Simulation summary

With DFT-r2SCAN, we obtain for an O atom (bonded to 2 In and 2 Zn; 2.47 Å from the defect) at an O vacancy holding two H (charge 0; as two H on metals; the missing O was bonded to 3 In and 1 Zn; nearest metals In at 2.1 Å, Zn at 2.1 Å, In at 2.2 Å, In at 2.6 Å and Zn at 2.9 Å) in amorphous ternary oxide containing indium and zinc in a mole ratio of 1 to 3 (remark: not checked against measurements; a learned potential made the glass; with the core hole its sign may differ) an initial-state chemical shift of the O 1s binding energy from its mean in the defect-free film of -0.04 eV and an initial-state oxygen 1s core-electron binding energy minus that of the same atom without the defect of -0.21 eV.